Relaxed structures from a DFT study of the etch step (*N)3Si(NH2) + HF(g) + NH3(g) → (*N)2SiF(NH2) + *NH + NH3(g) (HF breaking the Si-N back bond, with NH3 as the proton's relay) on β-Si3N4(10-10) with 4.5 NH2 and 4.5 NH per nm²

They can include metastable forms, forms that only their symmetry keeps from distorting, and reference structures, such as a clean host or a free molecule. Many lattices were held, and may come from another functional. Learned potentials proposed many of the starting structures, and made any amorphous part.

A slab (1 F, 34 H, 55 N and 36 Si atoms), relaxed in r2SCAN+rVV10 with the first 48 atoms held:
126
Lattice="11.5584 0 0 -1.5723 11.451 0 0 0 25" pbc="T T F"
H 10.957 0.417 6
H 8.768 2.325 6
H 6.58 4.234 6
H 4.391 6.142 6
H 2.203 8.051 6
H 0.014 9.96 6
H 4.838 0.961 7.159
H 2.649 2.869 7.159
H 0.461 4.778 7.159
H 9.831 6.686 7.159
H 7.642 8.595 7.159
H 5.454 10.504 7.159
Si 10.872 0.317 7.477
Si 8.683 2.225 7.477
Si 6.495 4.134 7.477
Si 4.306 6.042 7.477
Si 2.118 7.951 7.477
Si -0.071 9.859 7.477
N 5.232 0.477 7.955
N 9.247 0.663 7.975
N 3.044 2.386 7.955
N 7.058 2.571 7.975
N 0.855 4.294 7.955
N 4.87 4.48 7.975
N 10.225 6.203 7.955
N 2.681 6.388 7.975
N 8.037 8.111 7.955
N 0.493 8.297 7.975
N 5.848 10.02 7.955
N 9.863 10.205 7.975
N 0.355 1.511 8.179
N 9.725 3.42 8.179
N 7.536 5.328 8.179
N 5.348 7.237 8.179
N 3.159 9.145 8.179
N 0.971 11.054 8.179
Si 1.998 1.187 8.629
Si -0.191 3.095 8.629
Si 9.18 5.003 8.629
Si 6.991 6.912 8.629
Si 4.803 8.82 8.629
Si 2.614 10.729 8.629
Si 6.138 1.516 8.997
Si 3.95 3.425 8.997
Si 1.761 5.333 8.997
Si -0.427 7.242 8.997
Si 8.943 9.15 8.997
Si 6.754 11.059 8.997
N 7.25 0.599 9.947
N 5.062 2.509 9.947
N 2.875 4.417 9.945
N 0.69 6.331 9.938
N 10.058 8.23 9.944
N 7.864 10.136 9.952
N 7.092 6.982 10.348
N 2.125 1.269 10.358
N -0.061 3.184 10.36
N 9.319 5.108 10.358
N 4.919 8.898 10.357
N 2.736 10.807 10.359
Si 3.237 0.341 11.309
Si 1.047 2.249 11.304
Si 10.416 4.171 11.312
Si 8.222 6.071 11.301
Si 6.033 7.969 11.306
Si 3.85 9.882 11.309
Si 7.366 0.721 11.675
Si 5.18 2.632 11.676
Si 2.998 4.54 11.669
Si 0.803 6.448 11.661
Si 10.162 8.348 11.672
Si 7.976 10.253 11.683
N 2.433 6.111 12.139
N 0.246 8.018 12.137
N 8.996 0.38 12.156
N 6.809 2.293 12.155
N 4.621 4.203 12.162
N 9.611 9.919 12.17
N 4.131 1.42 12.312
N 9.515 3.114 12.344
N 1.952 3.322 12.317
N 7.323 5.024 12.341
N -0.187 5.197 12.332
N 9.137 7.129 12.275
N 6.931 9.042 12.303
N 4.742 10.963 12.307
N 0.149 1.206 12.355
N 5.137 6.935 12.367
N 2.954 8.839 12.371
N 0.764 10.749 12.365
Si 10.078 1.547 12.84
Si 7.893 3.462 12.84
Si 3.514 7.263 12.842
Si 1.325 9.175 12.838
Si -0.865 11.087 12.84
H 0.43 4.58 12.868
Si 5.709 5.366 12.857
H 4.533 0.949 13.115
H 2.401 2.818 13.075
H 8.843 7.171 13.248
H 7.13 8.707 13.239
H 5.095 10.527 13.15
H -0.793 5.997 14.101
N 3.445 7.001 14.549
N 10.036 1.31 14.551
N 7.86 3.224 14.552
N 5.712 5.146 14.564
N 1.23 8.941 14.561
N -0.903 10.858 14.559
H 9.138 1.597 14.939
H 6.947 3.486 14.925
H 2.531 7.189 14.948
H 0.389 9.412 14.91
H 9.721 11.01 14.933
H 8.542 3.804 15.034
H 4.815 5.362 14.986
H 6.439 5.696 15.019
N 10.64 6.471 15.01
H -0.278 7.269 15.001
H 1.298 0.029 15.059
H 10.767 1.803 15.054
H 9.312 6.804 15.113
F 8.259 7.03 15.06
H 4.147 7.493 15.091
H 2.028 9.317 15.063
H -0.608 5.843 15.743

A slab (1 F, 34 H, 55 N and 36 Si atoms), relaxed in r2SCAN+rVV10 with the first 48 atoms held:
126
Lattice="11.5584 0 0 -1.5723 11.451 0 0 0 25" pbc="T T F"
H 10.957 0.417 6
H 8.768 2.325 6
H 6.58 4.234 6
H 4.391 6.142 6
H 2.203 8.051 6
H 0.014 9.96 6
H 4.838 0.961 7.159
H 2.649 2.869 7.159
H 0.461 4.778 7.159
H 9.831 6.686 7.159
H 7.642 8.595 7.159
H 5.454 10.504 7.159
Si 10.872 0.317 7.477
Si 8.683 2.225 7.477
Si 6.495 4.134 7.477
Si 4.306 6.042 7.477
Si 2.118 7.951 7.477
Si -0.071 9.859 7.477
N 5.232 0.477 7.955
N 9.247 0.663 7.975
N 3.044 2.386 7.955
N 7.058 2.571 7.975
N 0.855 4.294 7.955
N 4.87 4.48 7.975
N 10.225 6.203 7.955
N 2.681 6.388 7.975
N 8.037 8.111 7.955
N 0.493 8.297 7.975
N 5.848 10.02 7.955
N 9.863 10.205 7.975
N 0.355 1.511 8.179
N 9.725 3.42 8.179
N 7.536 5.328 8.179
N 5.348 7.237 8.179
N 3.159 9.145 8.179
N 0.971 11.054 8.179
Si 1.998 1.187 8.629
Si -0.191 3.095 8.629
Si 9.18 5.003 8.629
Si 6.991 6.912 8.629
Si 4.803 8.82 8.629
Si 2.614 10.729 8.629
Si 6.138 1.516 8.997
Si 3.95 3.425 8.997
Si 1.761 5.333 8.997
Si -0.427 7.242 8.997
Si 8.943 9.15 8.997
Si 6.754 11.059 8.997
N 7.248 0.596 9.948
N 5.069 2.516 9.944
N 2.874 4.416 9.947
N 0.684 6.324 9.947
N 10.054 8.233 9.946
N 7.865 10.14 9.945
N 2.122 1.27 10.358
N -0.066 3.173 10.359
N 9.306 5.081 10.357
N 7.118 6.993 10.355
N 4.93 8.904 10.352
N 2.739 10.814 10.355
Si 3.228 0.338 11.305
Si 1.044 2.245 11.308
Si 10.418 4.157 11.308
Si 8.231 6.069 11.305
Si 6.04 7.975 11.303
Si 3.847 9.874 11.301
Si 7.364 0.706 11.674
Si 5.172 2.622 11.673
Si 2.986 4.533 11.675
Si 0.798 6.445 11.677
Si 10.17 8.352 11.676
Si 7.981 10.255 11.673
N 9.612 9.927 12.15
N 8.995 0.378 12.15
N 6.804 2.281 12.163
N 4.616 4.19 12.164
N 2.428 6.101 12.158
N 0.241 8.015 12.157
N 4.151 1.39 12.335
N 1.962 3.303 12.308
N 7.327 5.015 12.347
N -0.235 5.221 12.31
N 5.139 6.928 12.346
N 9.136 7.132 12.305
N 2.947 8.827 12.335
N 6.939 9.047 12.291
N 0.759 10.739 12.345
N 4.733 10.959 12.303
N 0.148 1.203 12.364
N 9.518 3.106 12.359
Si 10.079 1.533 12.834
Si 7.893 3.451 12.833
Si 5.702 5.363 12.831
Si 3.513 7.268 12.841
Si 1.331 9.174 12.85
Si -0.859 11.078 12.842
H 4.748 0.758 12.874
H 2.363 2.827 13.109
H 0.164 4.754 13.116
H 9.519 6.675 13.125
H 7.195 8.68 13.199
H 4.95 10.582 13.221
N 10.019 1.279 14.544
N 7.827 3.251 14.563
N 5.678 5.157 14.557
N 3.479 7.025 14.551
N 1.333 8.949 14.553
N -0.893 10.833 14.551
H 4.809 1.601 14.761
H 9.097 1.408 14.947
H 7.014 3.76 14.926
H 4.758 5.425 14.914
H 2.54 7.198 14.907
H 8.656 3.593 15.036
H 6.343 5.781 15.01
H 4.082 7.687 15.037
H 0.455 9.2 14.995
H 2.113 9.402 15.024
H 9.768 11.084 14.956
H 6.416 1.709 15.051
H 10.687 1.815 15.087
H -0.16 11.317 15.058
F 4.11 10.207 15.243
H 4.061 11.235 15.297
N 5.554 1.241 15.354
H 5.366 1.561 16.299

A slab (1 F, 34 H, 55 N and 36 Si atoms), relaxed in r2SCAN+rVV10 with the first 48 atoms held:
126
Lattice="11.5584 0 0 -1.5723 11.451 0 0 0 25" pbc="T T F"
H 10.957 0.417 6
H 8.768 2.325 6
H 6.58 4.234 6
H 4.391 6.142 6
H 2.203 8.051 6
H 0.014 9.96 6
H 4.838 0.961 7.159
H 2.649 2.869 7.159
H 0.461 4.778 7.159
H 9.831 6.686 7.159
H 7.642 8.595 7.159
H 5.454 10.504 7.159
Si 10.872 0.317 7.477
Si 8.683 2.225 7.477
Si 6.495 4.134 7.477
Si 4.306 6.042 7.477
Si 2.118 7.951 7.477
Si -0.071 9.859 7.477
N 5.232 0.477 7.955
N 9.247 0.663 7.975
N 3.044 2.386 7.955
N 7.058 2.571 7.975
N 0.855 4.294 7.955
N 4.87 4.48 7.975
N 10.225 6.203 7.955
N 2.681 6.388 7.975
N 8.037 8.111 7.955
N 0.493 8.297 7.975
N 5.848 10.02 7.955
N 9.863 10.205 7.975
N 0.355 1.511 8.179
N 9.725 3.42 8.179
N 7.536 5.328 8.179
N 5.348 7.237 8.179
N 3.159 9.145 8.179
N 0.971 11.054 8.179
Si 1.998 1.187 8.629
Si -0.191 3.095 8.629
Si 9.18 5.003 8.629
Si 6.991 6.912 8.629
Si 4.803 8.82 8.629
Si 2.614 10.729 8.629
Si 6.138 1.516 8.997
Si 3.95 3.425 8.997
Si 1.761 5.333 8.997
Si -0.427 7.242 8.997
Si 8.943 9.15 8.997
Si 6.754 11.059 8.997
N 7.25 0.599 9.947
N 5.062 2.508 9.946
N 2.872 4.415 9.945
N 0.682 6.321 9.948
N 10.062 8.241 9.944
N 7.867 10.142 9.947
N 2.125 1.268 10.355
N -0.062 3.18 10.352
N 9.303 5.088 10.355
N 7.114 6.996 10.358
N 4.927 8.899 10.359
N 2.74 10.807 10.358
Si 3.238 0.344 11.306
Si 1.048 2.251 11.303
Si 10.413 4.15 11.302
Si 8.221 6.065 11.305
Si 6.037 7.972 11.309
Si 3.853 9.883 11.308
Si 7.365 0.721 11.676
Si 5.177 2.627 11.676
Si 2.988 4.53 11.673
Si 0.799 6.432 11.674
Si 10.166 8.348 11.673
Si 7.98 10.259 11.676
N 2.43 6.104 12.15
N 8.994 0.376 12.158
N 6.806 2.291 12.157
N 4.619 4.202 12.151
N 0.24 8.007 12.162
N 9.61 9.916 12.166
N 0.146 1.203 12.346
N 4.142 1.407 12.307
N 9.513 3.104 12.337
N 1.947 3.321 12.293
N 7.326 5.016 12.349
N -0.26 5.235 12.303
N 9.144 7.116 12.334
N 6.955 9.03 12.308
N 0.762 10.742 12.349
N 4.759 10.948 12.31
N 5.141 6.931 12.366
N 2.954 8.834 12.361
Si 10.078 1.544 12.841
Si 5.707 5.354 12.844
Si 3.512 7.259 12.834
Si 1.328 9.177 12.834
Si -0.863 11.09 12.832
Si 7.896 3.45 12.851
H 9.738 6.486 12.878
H 4.528 0.951 13.125
H 7.35 8.558 13.114
H 5.157 10.481 13.117
H 2.219 2.943 13.191
H -0.051 4.863 13.225
N 3.447 7.001 14.544
N 10.044 1.303 14.552
N 7.896 3.223 14.554
N 5.675 5.113 14.554
N 1.254 8.974 14.563
N -0.888 10.889 14.558
H 9.76 7.348 14.748
H 9.106 1.481 14.907
H 2.519 7.11 14.939
H 0.444 9.488 14.924
H 9.75 11.157 14.913
H 1.348 0.063 15.01
H 10.649 1.964 15.036
H 7.016 3.471 14.994
H 8.673 3.683 15.025
H 4.78 5.378 14.958
H -0.191 7.453 15.046
H 2.083 9.306 15.042
H 6.415 5.591 15.055
H 4.098 7.552 15.093
F 10.637 4.509 15.249
H 10.585 5.536 15.301
N 10.502 6.993 15.349
H 10.311 7.325 16.289

A slab (1 F, 34 H, 55 N and 36 Si atoms), relaxed in r2SCAN+rVV10 with the first 48 atoms held:
126
Lattice="11.5584 0 0 -1.5723 11.451 0 0 0 25" pbc="T T F"
H 10.957 0.417 6
H 8.768 2.325 6
H 6.58 4.234 6
H 4.391 6.142 6
H 2.203 8.051 6
H 0.014 9.96 6
H 4.838 0.961 7.159
H 2.649 2.869 7.159
H 0.461 4.778 7.159
H 9.831 6.686 7.159
H 7.642 8.595 7.159
H 5.454 10.504 7.159
Si 10.872 0.317 7.477
Si 8.683 2.225 7.477
Si 6.495 4.134 7.477
Si 4.306 6.042 7.477
Si 2.118 7.951 7.477
Si -0.071 9.859 7.477
N 5.232 0.477 7.955
N 9.247 0.663 7.975
N 3.044 2.386 7.955
N 7.058 2.571 7.975
N 0.855 4.294 7.955
N 4.87 4.48 7.975
N 10.225 6.203 7.955
N 2.681 6.388 7.975
N 8.037 8.111 7.955
N 0.493 8.297 7.975
N 5.848 10.02 7.955
N 9.863 10.205 7.975
N 0.355 1.511 8.179
N 9.725 3.42 8.179
N 7.536 5.328 8.179
N 5.348 7.237 8.179
N 3.159 9.145 8.179
N 0.971 11.054 8.179
Si 1.998 1.187 8.629
Si -0.191 3.095 8.629
Si 9.18 5.003 8.629
Si 6.991 6.912 8.629
Si 4.803 8.82 8.629
Si 2.614 10.729 8.629
Si 6.138 1.516 8.997
Si 3.95 3.425 8.997
Si 1.761 5.333 8.997
Si -0.427 7.242 8.997
Si 8.943 9.15 8.997
Si 6.754 11.059 8.997
N 7.25 0.599 9.947
N 5.062 2.509 9.947
N 2.875 4.416 9.945
N 0.69 6.33 9.938
N 10.057 8.23 9.945
N 7.864 10.136 9.952
N 7.092 6.982 10.348
N 2.125 1.268 10.358
N -0.061 3.184 10.36
N 9.319 5.108 10.358
N 4.919 8.899 10.356
N 2.736 10.808 10.359
Si 3.237 0.342 11.31
Si 1.047 2.249 11.304
Si 10.417 4.171 11.312
Si 8.222 6.071 11.3
Si 6.034 7.97 11.305
Si 3.851 9.882 11.31
Si 7.366 0.721 11.675
Si 5.18 2.633 11.676
Si 2.998 4.54 11.669
Si 0.803 6.449 11.661
Si 10.162 8.349 11.672
Si 7.977 10.253 11.683
N 2.433 6.112 12.139
N 0.246 8.019 12.137
N 8.997 0.381 12.155
N 6.81 2.294 12.155
N 4.621 4.204 12.161
N 9.612 9.92 12.17
N 4.131 1.421 12.312
N 9.515 3.115 12.345
N 1.952 3.323 12.316
N 7.324 5.024 12.341
N -0.187 5.198 12.333
N 9.138 7.129 12.274
N 6.932 9.042 12.303
N 4.743 10.964 12.307
N 0.149 1.207 12.356
N 5.138 6.935 12.366
N 2.954 8.84 12.372
N 0.764 10.75 12.365
Si 10.078 1.547 12.84
Si 7.893 3.462 12.84
Si 3.514 7.264 12.842
Si 1.325 9.175 12.838
Si -0.865 11.088 12.84
H 0.43 4.58 12.868
Si 5.709 5.366 12.857
H 4.534 0.95 13.115
H 2.401 2.819 13.075
H 8.849 7.166 13.25
H 7.131 8.707 13.239
H 5.095 10.528 13.15
H -0.786 5.995 14.103
N 3.445 7.001 14.548
N 10.036 1.311 14.551
N 7.859 3.223 14.552
N 5.712 5.145 14.564
N 1.23 8.941 14.561
N -0.903 10.858 14.559
H 9.138 1.597 14.939
H 6.945 3.484 14.924
H 2.531 7.189 14.947
H 0.389 9.412 14.91
H 9.721 11.01 14.933
H 8.539 3.804 15.035
H 4.815 5.362 14.986
H 6.441 5.693 15.02
N 10.649 6.468 15.013
H -0.272 7.268 15.003
H 1.298 0.029 15.06
H 10.766 1.802 15.055
H 9.318 6.796 15.121
F 8.265 7.018 15.069
H 4.147 7.493 15.091
H 2.027 9.318 15.063
H -0.594 5.84 15.745

A slab (1 F, 34 H, 55 N and 36 Si atoms), relaxed in r2SCAN+rVV10 with the first 48 atoms held:
126
Lattice="11.5584 0 0 -1.5723 11.451 0 0 0 25" pbc="T T F"
H 10.957 0.417 6
H 8.768 2.325 6
H 6.58 4.234 6
H 4.391 6.142 6
H 2.203 8.051 6
H 0.014 9.96 6
H 4.838 0.961 7.159
H 2.649 2.869 7.159
H 0.461 4.778 7.159
H 9.831 6.686 7.159
H 7.642 8.595 7.159
H 5.454 10.504 7.159
Si 10.872 0.317 7.477
Si 8.683 2.225 7.477
Si 6.495 4.134 7.477
Si 4.306 6.042 7.477
Si 2.118 7.951 7.477
Si -0.071 9.859 7.477
N 5.232 0.477 7.955
N 9.247 0.663 7.975
N 3.044 2.386 7.955
N 7.058 2.571 7.975
N 0.855 4.294 7.955
N 4.87 4.48 7.975
N 10.225 6.203 7.955
N 2.681 6.388 7.975
N 8.037 8.111 7.955
N 0.493 8.297 7.975
N 5.848 10.02 7.955
N 9.863 10.205 7.975
N 0.355 1.511 8.179
N 9.725 3.42 8.179
N 7.536 5.328 8.179
N 5.348 7.237 8.179
N 3.159 9.145 8.179
N 0.971 11.054 8.179
Si 1.998 1.187 8.629
Si -0.191 3.095 8.629
Si 9.18 5.003 8.629
Si 6.991 6.912 8.629
Si 4.803 8.82 8.629
Si 2.614 10.729 8.629
Si 6.138 1.516 8.997
Si 3.95 3.425 8.997
Si 1.761 5.333 8.997
Si -0.427 7.242 8.997
Si 8.943 9.15 8.997
Si 6.754 11.059 8.997
N 7.25 0.597 9.949
N 5.063 2.509 9.948
N 2.878 4.418 9.948
N 0.694 6.333 9.939
N 10.05 8.224 9.95
N 7.864 10.138 9.954
N 7.095 6.988 10.347
N 2.125 1.272 10.356
N -0.063 3.186 10.358
N 9.318 5.111 10.354
N 4.914 8.895 10.354
N 2.734 10.811 10.356
Si 3.226 0.333 11.306
Si 1.041 2.246 11.298
Si 10.411 4.172 11.307
Si 8.217 6.069 11.296
Si 6.026 7.965 11.304
Si 3.838 9.872 11.306
Si 7.362 0.703 11.679
Si 5.169 2.613 11.676
Si 2.992 4.542 11.675
Si 0.812 6.447 11.665
Si 10.155 8.336 11.681
Si 7.972 10.25 11.686
N 0.235 8.008 12.144
N 8.992 0.376 12.171
N 6.794 2.27 12.167
N 4.611 4.179 12.178
N 2.441 6.11 12.157
N 9.602 9.909 12.175
N 0.137 1.199 12.335
N 4.12 1.404 12.322
N 9.493 3.116 12.325
N 1.949 3.314 12.317
N 7.307 5.016 12.318
N -0.175 5.184 12.327
N 9.135 7.111 12.287
N 2.928 8.832 12.342
N 6.923 9.041 12.294
N 0.746 10.74 12.349
N 4.731 10.951 12.309
N 5.134 6.924 12.36
Si 10.074 1.557 12.839
Si 7.871 3.459 12.82
H 0.458 4.549 12.825
Si 5.692 5.361 12.838
Si 1.314 9.172 12.837
Si -0.876 11.084 12.832
Si 3.516 7.29 12.878
H 4.577 0.885 13.067
H 2.414 2.793 13.055
H 5.068 10.512 13.158
H 8.938 7.044 13.281
H 7.069 8.743 13.251
H -0.591 5.918 14.088
N 7.821 3.236 14.535
N 10.072 1.381 14.557
N 5.59 5.251 14.556
N 3.537 7.263 14.587
N 1.243 8.953 14.555
N -0.91 10.872 14.553
H 6.924 2.949 14.899
H 0.441 9.447 14.947
H 9.721 11.038 14.937
H 1.305 0.035 15.045
H 9.23 1.801 14.953
H 10.873 1.82 14.998
H 5.225 4.401 14.957
N -0.732 6.347 15.02
H 4.198 6.582 14.957
H -0.234 7.24 15.006
H 2.09 9.215 15.046
H 8.133 4.053 15.057
H 6.414 5.569 15.061
H 2.648 7.238 15.064
F 8.407 6.287 15.18
H 9.509 6.363 15.183
H -0.279 5.757 15.711

A slab (1 F, 34 H, 55 N and 36 Si atoms), relaxed in r2SCAN+rVV10 with the first 48 atoms held:
126
Lattice="11.5584 0 0 -1.5723 11.451 0 0 0 25" pbc="T T F"
H 10.957 0.417 6
H 8.768 2.325 6
H 6.58 4.234 6
H 4.391 6.142 6
H 2.203 8.051 6
H 0.014 9.96 6
H 4.838 0.961 7.159
H 2.649 2.869 7.159
H 0.461 4.778 7.159
H 9.831 6.686 7.159
H 7.642 8.595 7.159
H 5.454 10.504 7.159
Si 10.872 0.317 7.477
Si 8.683 2.225 7.477
Si 6.495 4.134 7.477
Si 4.306 6.042 7.477
Si 2.118 7.951 7.477
Si -0.071 9.859 7.477
N 5.232 0.477 7.955
N 9.247 0.663 7.975
N 3.044 2.386 7.955
N 7.058 2.571 7.975
N 0.855 4.294 7.955
N 4.87 4.48 7.975
N 10.225 6.203 7.955
N 2.681 6.388 7.975
N 8.037 8.111 7.955
N 0.493 8.297 7.975
N 5.848 10.02 7.955
N 9.863 10.205 7.975
N 0.355 1.511 8.179
N 9.725 3.42 8.179
N 7.536 5.328 8.179
N 5.348 7.237 8.179
N 3.159 9.145 8.179
N 0.971 11.054 8.179
Si 1.998 1.187 8.629
Si -0.191 3.095 8.629
Si 9.18 5.003 8.629
Si 6.991 6.912 8.629
Si 4.803 8.82 8.629
Si 2.614 10.729 8.629
Si 6.138 1.516 8.997
Si 3.95 3.425 8.997
Si 1.761 5.333 8.997
Si -0.427 7.242 8.997
Si 8.943 9.15 8.997
Si 6.754 11.059 8.997
N 7.251 0.603 9.948
N 2.875 4.417 9.95
N 0.685 6.324 9.946
N 10.054 8.233 9.946
N 7.866 10.142 9.945
N 5.063 2.506 9.953
N 2.118 1.264 10.351
N -0.062 3.177 10.355
N 9.308 5.086 10.357
N 7.119 6.996 10.356
N 4.931 8.905 10.355
N 2.743 10.813 10.352
Si 3.229 0.332 11.301
Si 1.046 2.241 11.304
Si 10.422 4.157 11.303
Si 8.232 6.071 11.303
Si 6.042 7.98 11.303
Si 3.85 9.886 11.305
Si 7.363 0.714 11.676
Si 5.17 2.61 11.683
Si 2.981 4.528 11.679
Si 0.797 6.442 11.675
Si 10.169 8.355 11.675
Si 7.981 10.257 11.675
N 8.994 0.379 12.15
N 6.807 2.288 12.179
N 4.612 4.185 12.172
N 2.428 6.102 12.161
N 0.24 8.01 12.15
N 9.61 9.925 12.156
N 4.123 1.407 12.293
N 9.52 3.102 12.342
N 1.933 3.32 12.312
N 7.323 5.019 12.343
N -0.244 5.226 12.315
N 5.138 6.926 12.343
N 9.132 7.134 12.315
N 2.95 8.838 12.347
N 6.948 9.037 12.312
N 0.758 10.735 12.337
N 4.76 10.949 12.298
N 0.147 1.198 12.352
Si 10.084 1.532 12.827
Si 7.903 3.458 12.827
Si 5.699 5.36 12.816
Si 3.513 7.273 12.834
Si 1.323 9.174 12.84
Si -0.855 11.08 12.853
H 2.302 2.859 13.137
H 0.181 4.738 13.096
H 9.563 6.642 13.091
H 7.374 8.55 13.094
H 4.265 1.061 13.236
H 5.081 10.525 13.16
N 10.035 1.293 14.539
N 1.281 8.913 14.546
N 7.911 3.309 14.564
N 5.64 5.156 14.552
N 3.491 7.056 14.556
N -0.857 10.857 14.556
H 4.727 5.495 14.875
H 2.582 7.351 14.92
H 0.334 9.036 14.896
H 9.131 1.491 14.954
H 8.77 3.659 14.973
H 7.13 3.811 14.978
H 6.33 5.743 15.016
H 4.185 7.638 15.018
H 1.845 9.607 15.036
H 9.829 11.121 14.999
H -0.068 11.287 15.029
H 10.749 1.79 15.061
F 3.597 0.394 15.188
H 5.064 3.086 15.263
H 4.269 1.157 15.411
H 6.16 1.9 15.351
N 5.232 2.166 15.682
H 5.31 2.316 16.684
